Compound & Space group & Case & Theory & Remark & Result \\
\hline
monoclinic ZnCd2NiSe4 & #6 & - & MACE-MPA-0 (machine-learned potential) & without LO-TO splitting & top zone-centre optical mode 201 1/cm \\
rhombohedral Al4Ni3Co & #166 & - & DFT-PBE & - & calculated bandgap energy 0.00 eV \\
rhombohedral CdCl2 & #166 & +3% biaxial strain parallel to (0001), zero out-of-plane strain & PBE+D3(BJ) & doubtful & hole effective mass (harmonic mean over directions) 1.593 m_e \\
antifluorite Rb2Se & - & at 1 GPa & HSE06@PBE & - & calculated bandgap energy 2.76 eV \\
GaAl2N3 & P3m1 & P3m1 order with 17% unlike pairs & PBEsol+D3(BJ) & doubtful: it includes the strain energy of another functional's geometry & E_f -1.19 eV/atom \\
tetragonal ordered SnSe0.75Te0.25 & #99 & fixed Pb4Se3Te cell & DFT-HSE06 & - & calculated bandgap energy 0.43 eV \\
WAsBr & - & sheet, ε_biax = +2% in plane & HSE06@PBE & doubtful & EA 4.63 eV \\
orthorhombic ordered BaZr0.5Ti0.5O3 & #25 & under uniaxial strain of +1.6% in the [100] direction & DFT-PBEsol & - & largest O–ligand distance in the first coordination shell 2.113 Å; mean transverse strain ε_trans -0.378 % \\